Computed values

formula  space group  theory  energy of formation [eV/atom]
LiCaSn  P-6m2  MACE-MPA-0 (machine-learned potential)  -0.6
Pt8Ge  I4/mmm, no. 139  r2SCAN  -0.1